Compound  Symmetry  Case  Functional  Result
orthorhombic Hg3SeTe2  C222, no. 21  on the lattice of Cd3SeTe2  r2SCAN  mean nearest-neighbour (NN) spacing 2.789 Å; Hg-site bond length averaged over the 4 nearest neighbours 2.812 Å
cubic Si5Sn3  P-43m, no. 215  on the lattice of Sn3Ge5  r2SCAN  mean nearest-neighbour (NN) spacing 2.542 Å; Si-site bond length averaged over the 4 nearest neighbours 2.582 Å
Ti3SnS8  -  sheet  PBEsol  mean nearest-neighbour (NN) spacing 2.434 Å; vertical distance between the top and bottom atoms 2.886 Å; a-axis lattice constant 6.905 Å; Ti-site bond length averaged over the 6 nearest neighbours 2.425 Å
Al3GaIn2Se6Te3  -  sheet  PBEsol  mean nearest-neighbour (NN) spacing 2.529 Å; vertical distance between the top and bottom atoms 6.521 Å; a-axis lattice constant 6.810 Å; Al-site bond length averaged over the 6 nearest neighbours 2.755 Å
Cu  Fm-3m  +2.4% uniaxial strain along [111], other dimensions held  LDA  mean nearest-neighbour (NN) spacing 2.492 Å; shortest Cu–X distance (X in the first shell) 2.492 Å; longest center-to-vertex distance in the Cu coordination polyhedron 2.532 Å
tantalum disulfide  -  sheet  PBEsol  mean nearest-neighbour (NN) spacing 2.462 Å; vertical distance between the top and bottom atoms 3.120 Å; a-axis lattice constant 3.299 Å; Ta-site bond length averaged over the 6 nearest neighbours 2.462 Å
tetragonal CoRuSi2  P4/mmm, no. 123  +3% biaxial strain in the (001) plane, other dimensions held  PBEsol  mean nearest-neighbour (NN) spacing 2.486 Å; shortest Ru–X distance (X in the first shell) 2.556 Å; longest center-to-vertex distance in the Ru coordination polyhedron 2.962 Å
orthorhombic N3Nb2Zr  Immm, no. 71  +2% biaxial strain in the (001) plane, other dimensions held  r2SCAN  mean nearest-neighbour (NN) spacing 2.230 Å; shortest Zr–X distance (X in the first shell) 2.233 Å; longest center-to-vertex distance in the Zr coordination polyhedron 2.264 Å